A substitutional Ge dopant paired with a substitutional Zn dopant in c-silicon (charge 0, spin 1, about Cs symmetry, nucleus: Si with 4 Si at 2.36 Å, 3.83 Å from the atom with the most spin, mean of 2 alike) was studied in DD-PBE0 on HSE06 geometries (remark: the ground state is unsure; the isotropic part lacks core polarization), where its Si-29 contact hyperfine constant equals -5.50 MHz and its A_dip(²⁹Si) (A∥ = A_iso + 2A_dip) equals -2.29 MHz. A Ge-for-N substitution in beta-silicon nitride (charge -2, spin 1/2, on the N site with 3 Si at a mean 1.74 Å, about Cs symmetry, nucleus: Si with 4 N at 1.67 to 1.74 Å, 3.05 Å from the atom with the most spin, mean of 2 alike) was studied in DD-PBE0 on HSE06 geometries (remark: this charge is never the stable one; the isotropic part lacks core polarization), where its Si-29 contact hyperfine constant equals -111 MHz and its A_dip(²⁹Si) (A∥ = A_iso + 2A_dip) equals -5.95 MHz. A Fe-for-Si substitution in 4H-silicon carbide (4H polytype, charge 0, spin 2, on the hexagonal site of Si, about Cs symmetry, nucleus: Si with 4 C at 1.87 to 1.89 Å, 3.1 Å from the atom with the most spin, mean of 4 alike) was studied in PBEsol on HSE06 geometries (remark: the isotropic part lacks core polarization), where its Si-29 contact hyperfine constant equals -8.93 MHz and its A_dip(²⁹Si) (A∥ = A_iso + 2A_dip) equals -0.91 MHz.